Computed values

| formula | space group | method | result |
|---|---|---|---|
| YbPdAuSi2 | No. 119 | r2SCAN | Au 5d electron count per atom (filled states) 9.5; DOS-weighted average of E − EF over occupied Au 5d states -5.78 eV; Si 3p electron count per atom (filled states) 3.0; DOS-weighted average of E − EF over occupied Si 3p states -3.82 eV |
| Ba8Sb3PI4 | R-3m | r2SCAN+rVV10 | P 3p electron count per atom (filled states) 5.0; normalized first moment of the occupied P 3p projected density of states about the VBM -0.61 eV; I 5p electron count per atom (filled states) 5.7; normalized first moment of the occupied I 5p projected density of states about the VBM -3.76 eV |
| Fe4Al3 | I4/mmm | r2SCAN | Fe 3d electron count per atom (filled states) 6.8; DOS-weighted average of E − EF over occupied Fe 3d states -2.54 eV; Al 3p electron count per atom (filled states) 2.4; DOS-weighted average of E − EF over occupied Al 3p states -4.02 eV |
| Y3Ru3Zn | Cmcm | r2SCAN | Y 4d electron count per atom (filled states) 2.0; DOS-weighted average of E − EF over occupied Y 4d states -2.10 eV; Ru 4d electron count per atom (filled states) 7.5; DOS-weighted average of E − EF over occupied Ru 4d states -2.23 eV; Zn 3d electron count per atom (filled states) 9.9; DOS-weighted average of E − EF over occupied Zn 3d states -7.10 eV |
| CaIrSi2 | No. 63 | r2SCAN | Ir 5d electron count per atom (filled states) 8.2; DOS-weighted average of E − EF over occupied Ir 5d states -3.79 eV; Si 3p electron count per atom (filled states) 3.0; DOS-weighted average of E − EF over occupied Si 3p states -3.86 eV |
| Sr2IrSi | No. 160 | r2SCAN+rVV10 | Ir 5d electron count per atom (filled states) 8.4; DOS-weighted average of E − EF over occupied Ir 5d states -2.84 eV; Si 3p electron count per atom (filled states) 3.2; DOS-weighted average of E − EF over occupied Si 3p states -3.30 eV |
| Y5Fe2B6 | No. 166 | r2SCAN | Y 4d electron count per atom (filled states) 2.1; DOS-weighted average of E − EF over occupied Y 4d states -1.63 eV; Fe 3d electron count per atom (filled states) 6.8; DOS-weighted average of E − EF over occupied Fe 3d states -1.91 eV; B 2p electron count per atom (filled states) 2.5; DOS-weighted average of E − EF over occupied B 2p states -4.37 eV |
| C18H18Br2N2O2 | P-1 | r2SCAN+rVV10 | N 2p electron count per atom (filled states) 3.7; normalized first moment of the occupied N 2p projected density of states about the VBM -5.83 eV; Br 4p electron count per atom (filled states) 5.0; normalized first moment of the occupied Br 4p projected density of states about the VBM -2.54 eV |
| CmHO | No. 216 | r2SCAN | H 1s electron count per atom (filled states) 1.2; normalized first moment of the occupied H 1s projected density of states about the VBM -2.84 eV |
| VMnGa | No. 194 | r2SCAN | Ga 4p electron count per atom (filled states) 2.8; DOS-weighted average of E − EF over occupied Ga 4p states -3.28 eV |
| Hf2Mn3Ni | No. 166 | r2SCAN | Hf 5d electron count per atom (filled states) 3.2; DOS-weighted average of E − EF over occupied Hf 5d states -2.07 eV; Mn 3d electron count per atom (filled states) 5.7; DOS-weighted average of E − EF over occupied Mn 3d states -2.32 eV; Ni 3d electron count per atom (filled states) 8.8; DOS-weighted average of E − EF over occupied Ni 3d states -2.40 eV |
| CaMg6In2 | P4/mmm | r2SCAN | In 5s electron count per atom (filled states) 1.5; DOS-weighted average of E − EF over occupied In 5s states -5.63 eV; In 5p electron count per atom (filled states) 3.4; DOS-weighted average of E − EF over occupied In 5p states -1.98 eV |